Within PBEsol, tetragonal LaPd<sub>4</sub>In<sub>2</sub> [I4/mmm, no. 139] is found to have a DOS within ~0.2 eV of E<sub>F</sub> of 0.461 states/eV per atom, a Voigt–Reuss–Hill shear modulus of 35.04 GPa, an E<sub>VRH</sub> of 96.09 GPa, an elastic stiffness coefficient c<sub>11</sub> of 181.7 GPa, an elastic stiffness coefficient c<sub>12</sub> of 119.7 GPa and an elastic stiffness coefficient c<sub>13</sub> of 87.13 GPa.

Mg6SeS2Te3 [P31m] was studied in PBEsol, where its total (electronic + ionic) dielectric constant equals 7.9.

Within LDA, a selenium atom occupying a phosphorus lattice site (site 2 of 3) in monoclinic In<sub>3</sub>Ga<sub>4</sub>P<sub>3</sub>As<sub>4</sub> [Cm, no. 8] (sublattice concentration 1/9) (remark: doubtful: it includes the strain energy of another functional's geometry) is found to have a substitution energy of 0.07 eV.

Within PBEsol, W substituting for Cu in delafossite CuInO2 [R-3m] (1 in 7) (remark: doubtful: the moment doesn't fit the electron count, so bands are partly filled on this k-mesh) is found to have a net μ<sub>spin</sub> per cell of 1.196 μ_B and a largest atomic spin magnetic moment of 0.330 μ_B.

Within r2SCAN, Mo substituting for Ti (site 1 of 2) in D024 TiPt3 [P63/mmc] (1 in 8) is found to have a substitution energy of 2.88 eV.

Within HSE06, HgP2 [P63/mmc] is found to have a calculated largest spacing between adjacent energy levels near the Fermi level of 0.338 eV and a calculated energy gap between occupied and unoccupied states of 0.338 eV.

Within PET-MAD-S 1.6+D3(BJ) (machine-learned potential), trigonal NaIrS<sub>2</sub> [P-3m1, no. 164] is found to have a Voigt–Reuss–Hill shear modulus of 46.80 GPa, an E<sub>VRH</sub> of 117.1 GPa, an elastic stiffness coefficient c<sub>11</sub> of 164.0 GPa, an elastic stiffness coefficient c<sub>12</sub> of 55.25 GPa, an elastic stiffness coefficient c<sub>13</sub> of 43.39 GPa and an elastic stiffness coefficient c<sub>33</sub> of 109.8 GPa.

triclinic HgAlGaTe<sub>2</sub>Se<sub>2</sub> [P1, no. 1] was studied in r2SCAN, where its mean Al–neighbor distance (4 nearest neighbors) equals 2.520 Å.

Within PET-MAD-S 1.6 (machine-learned potential), a (100)-oriented surface of orthorhombic Ga<sub>2</sub>BAs<sub>2</sub>Sb [Imm2, no. 44] (3.9 Å thick film) is found to have an E<sub>surf</sub> of 0.61 J/m².

A (100)-oriented surface of tetragonal Y<sub>4</sub>SiSe<sub>3</sub> [I4/mmm, no. 139] (11.4 Å thick film) was studied in r2SCAN, where its DOS within ~0.2 eV of E<sub>F</sub> equals 0.316 states/eV per atom.

Within r2SCAN, a neutral cadmium vacancy in cubic ZrCd<sub>3</sub> [Pm-3m, no. 221] (calculated in a cell of 32 atoms) is found to have an average outward breathing displacement of the defect's nearest neighbours of -0.027 Å and a largest displacement magnitude among host-lattice atoms of 0.030 Å.

Within r2SCAN, Ba substituting for Cs in CsK2CoO2 [I4/mmm] (1 in 5) is found to have a unit-cell parameter a of 5.273 Å, a c of 9.659 Å, an average of the 2 shortest interatomic distances from the doping site of 2.992 Å and a relative change in mean atomic volume of -0.411 %.